Computed values

DFT (PBEsol) predicts that In$_{5}$GaBAlP$_{8}$ in #6 has a hole mass (harmonic mean over directions) of 0.168 m_e and an energy of mixing from In5Ga2AlP8 and In5B2AlP8 in the Pm structure of 2.937 meV/atom.

PBE+D3(BJ) gives BiSbSTe$_{2}$ in #160 a hole mass (harmonic mean over directions) of 0.124 m_e.

HSE06@PBE predicts that PbCaS$_{2}$ in #166 has a calculated band gap of 2.4 eV.

DFT (PBE) gives the (11-20) surface of HfC in P63mc (9.4 Å film) a work function of 3.1 eV. When HfC (Fm-3m) is measured, the work function is 3.47 eV (298 K).